{"compound": "Ta", "space_group": "Im-3m", "system": "in biaxial tension in (110), equal strains in the plane, free along its normal", "method": "r²SCAN", "length of the most stretched Ta–Ta bond at 0% biaxial strain [Å]": 3.303, "length of the most stretched Ta–Ta bond at 0.8% biaxial strain [Å]": 3.329, "length of the most stretched Ta–Ta bond at 2% biaxial strain [Å]": 3.369, "length of the most stretched Ta–Ta bond at 4% biaxial strain [Å]": 3.435, "length of the most stretched Ta–Ta bond at 6% biaxial strain [Å]": 3.501}